Computed values

[r2SCAN meta-GGA] double perovskite Ca2FeOsO6, 189Os nuclear gamma resonance (NGR) spectrum: signed quadrupole coupling constant (QCC) of Os = 1.13 mm/s, EFG tensor eigenvalue V_zz for Os = 1.59 ×10²¹ V/m², Os quadrupolar asymmetry parameter η_Q = 0.82
[r2SCAN+rVV10] OsOF4 (space group P21/c, No. 14), 189Os nuclear gamma resonance (NGR) spectrum: signed quadrupole coupling constant (QCC) of Os = 9.45 mm/s, EFG tensor eigenvalue V_zz for Os = 13.3 ×10²¹ V/m², Os quadrupolar asymmetry parameter η_Q = 0.91
[r2SCAN meta-GGA] Rb2BaOsO4 (space group I-4, No. 82), 189Os nuclear gamma resonance (NGR) spectrum: signed quadrupole coupling constant (QCC) of Os = 22.35 mm/s, EFG tensor eigenvalue V_zz for Os = 31.4 ×10²¹ V/m², Os quadrupolar asymmetry parameter η_Q = 0.00
[r2SCAN meta-GGA] Cd2Os(CN)6 (space group P-31m, No. 162), 189Os nuclear gamma resonance (NGR) spectrum: signed quadrupole coupling constant (QCC) of Os = -5.15 mm/s, EFG tensor eigenvalue V_zz for Os = -7.23 ×10²¹ V/m², Os quadrupolar asymmetry parameter η_Q = 0.00
[r2SCAN+rVV10] Tl2OsBr4Cl2 (space group C2/m), 189Os Mössbauer spectrum: signed quadrupole coupling constant (QCC) of Os = 17.30 mm/s, EFG tensor eigenvalue V_zz for Os = 24.3 ×10²¹ V/m², Os quadrupolar asymmetry parameter η_Q = 0.01
[r2SCAN meta-GGA] CsOsC3O3Cl3 (space group P21/c), 189Os Mössbauer spectrum: signed quadrupole coupling constant (QCC) of Os = 4.75 mm/s, EFG tensor eigenvalue V_zz for Os = 6.67 ×10²¹ V/m², Os quadrupolar asymmetry parameter η_Q = 0.24
[r2SCAN meta-GGA] Cs3OsF7 (space group P4/mbm, No. 127), 189Os nuclear gamma resonance (NGR) spectrum: signed quadrupole coupling constant (QCC) of Os = 33.34 mm/s, EFG tensor eigenvalue V_zz for Os = 46.8 ×10²¹ V/m², Os quadrupolar asymmetry parameter η_Q = 0.11
[r2SCAN meta-GGA] Pa2OsSi2 (space group Immm), 189Os Mössbauer spectrum: signed quadrupole coupling constant (QCC) of Os = 7.06 mm/s, EFG tensor eigenvalue V_zz for Os = 9.91 ×10²¹ V/m², Os quadrupolar asymmetry parameter η_Q = 0.48
[r2SCAN meta-GGA] Na3Ni2OsO6 (space group C2/m, No. 12), 189Os nuclear gamma resonance (NGR) spectrum: signed quadrupole coupling constant (QCC) of Os = 5.13 mm/s, EFG tensor eigenvalue V_zz for Os = 7.21 ×10²¹ V/m², Os quadrupolar asymmetry parameter η_Q = 0.21
[r2SCAN meta-GGA] Ra2CaOsO6 (space group Fm-3m, No. 225), 189Os nuclear gamma resonance (NGR) spectrum: signed quadrupole coupling constant (QCC) of Os = -8.49 mm/s, EFG tensor eigenvalue V_zz for Os = -11.9 ×10²¹ V/m², Os quadrupolar asymmetry parameter η_Q = 0.00
[r2SCAN+rVV10] NaAg2OsBr8 (space group P2/m, No. 10), 189Os nuclear gamma resonance (NGR) spectrum: signed quadrupole coupling constant (QCC) of Os = 11.49 mm/s, EFG tensor eigenvalue V_zz for Os = 16.1 ×10²¹ V/m², Os quadrupolar asymmetry parameter η_Q = 0.47
[r2SCAN+rVV10] CaSbTe2F (space group P4/nmm, No. 129), 121Sb nuclear gamma resonance (NGR) spectrum: signed quadrupole coupling constant (QCC) of Sb = 1.53 mm/s, EFG tensor eigenvalue V_zz for Sb = -3.48 ×10²¹ V/m²
[r2SCAN+rVV10] C12H8Br2N2O2Os (space group Pc, No. 7), 189Os nuclear gamma resonance (NGR) spectrum: signed quadrupole coupling constant (QCC) of Os = 27.90 mm/s, EFG tensor eigenvalue V_zz for Os = 39.2 ×10²¹ V/m², Os quadrupolar asymmetry parameter η_Q = 0.04
[r2SCAN meta-GGA] CeOs4As12 (space group Im-3), 189Os Mössbauer spectrum: signed quadrupole coupling constant (QCC) of Os = 10.83 mm/s, EFG tensor eigenvalue V_zz for Os = 15.2 ×10²¹ V/m², Os quadrupolar asymmetry parameter η_Q = 0.00
[r2SCAN meta-GGA] Zr4Os2N (space group Fd-3m, No. 227), 189Os nuclear gamma resonance (NGR) spectrum: signed quadrupole coupling constant (QCC) of Os = -2.17 mm/s, EFG tensor eigenvalue V_zz for Os = -3.05 ×10²¹ V/m², Os quadrupolar asymmetry parameter η_Q = 0.00
[r2SCAN meta-GGA] K2OsO4 (space group C2/m, No. 12), 189Os nuclear gamma resonance (NGR) spectrum: signed quadrupole coupling constant (QCC) of Os = 6.29 mm/s, EFG tensor eigenvalue V_zz for Os = 8.83 ×10²¹ V/m², Os quadrupolar asymmetry parameter η_Q = 0.49
[r2SCAN+rVV10] Y6MnSb2 (space group P-62m), 121Sb Mössbauer spectrum: signed quadrupole coupling constant (QCC) of Sb = -0.48 mm/s, EFG tensor eigenvalue V_zz for Sb = 1.11 ×10²¹ V/m²
[r2SCAN+rVV10] La2Os2Cl (space group P63/mmc, No. 194), 189Os nuclear gamma resonance (NGR) spectrum: signed quadrupole coupling constant (QCC) of Os = 6.34 mm/s, EFG tensor eigenvalue V_zz for Os = 8.91 ×10²¹ V/m², Os quadrupolar asymmetry parameter η_Q = 0.00
[r2SCAN meta-GGA] Th7Os3 (space group P63mc, No. 186), 189Os nuclear gamma resonance (NGR) spectrum: signed quadrupole coupling constant (QCC) of Os = 15.98 mm/s, EFG tensor eigenvalue V_zz for Os = 22.4 ×10²¹ V/m², Os quadrupolar asymmetry parameter η_Q = 0.90
[r2SCAN meta-GGA] V7Os (space group I4/mmm), 189Os Mössbauer spectrum: signed quadrupole coupling constant (QCC) of Os = 1.02 mm/s, EFG tensor eigenvalue V_zz for Os = 1.43 ×10²¹ V/m², Os quadrupolar asymmetry parameter η_Q = 0.00
[r2SCAN meta-GGA] K2Os(NO)(NO2)2Cl3 (space group P21/m, No. 11), 189Os nuclear gamma resonance (NGR) spectrum: signed quadrupole coupling constant (QCC) of Os = -3.46 mm/s, EFG tensor eigenvalue V_zz for Os = -4.85 ×10²¹ V/m², Os quadrupolar asymmetry parameter η_Q = 0.00
[r2SCAN meta-GGA] SrBiOsO6 (space group P-31c, No. 163), 189Os nuclear gamma resonance (NGR) spectrum: signed quadrupole coupling constant (QCC) of Os = 8.27 mm/s, EFG tensor eigenvalue V_zz for Os = 11.6 ×10²¹ V/m², Os quadrupolar asymmetry parameter η_Q = 0.00
[r2SCAN meta-GGA] CsOsIrP2 (space group I-4m2, No. 119), 189Os nuclear gamma resonance (NGR) spectrum: signed quadrupole coupling constant (QCC) of Os = 12.67 mm/s, EFG tensor eigenvalue V_zz for Os = 17.8 ×10²¹ V/m², Os quadrupolar asymmetry parameter η_Q = 0.00
[r2SCAN meta-GGA] La3Os (space group Pnma), 189Os Mössbauer spectrum: signed quadrupole coupling constant (QCC) of Os = 20.08 mm/s, EFG tensor eigenvalue V_zz for Os = 28.2 ×10²¹ V/m², Os quadrupolar asymmetry parameter η_Q = 0.23